Computed values

Compound	Space group	System	Theory	Result	experimental value
WAl12	Im-3	-	optB86b-vdW	density of states within about 0.4 eV of the Fermi level 0.330 states/eV per atom	-
AgTiGe	P-62m	-	PET-OMat-S (machine-learned potential)	volume 17.0 Å³/atom	-
W	Im-3m	(110) surface, 6.8 Å film	PBE	surface energy 3.34 J/m2	W (Im-3m): mean surface energy = 2.9 J/m² (crystal-vapor)
tetragonal Ga3As2Sb(100)	I-4m2	8.4 Å film	HSE06	calculated band gap 1.35 eV	-
BiSbTeSe2	-	isolated sheet	PET-OMat-S (machine-learned potential)	energy of mixing from BiSbTe3 and BiSbSe3 as such sheets 12.38 meV/atom	-
beta-Si3N4	P63/m	-	LDA	calculated smallest direct gap 4.345 eV	Si3N4 (c (cubic), Fd-3m): band gap = 4.8 eV
gamma-TiCu(101)	P4/nmm	16.6 Å film	PET-OMAD-S (machine-learned potential)	surface energy 2.32 J/m2	-
CdI2-type MgBr2	-	neutral magnesium-site vacancy, under -0.5% of biaxial strain in the (0001) plane, 27-atom cell, Br-rich	PBE+D3(BJ)	formation energy 1.22 eV	-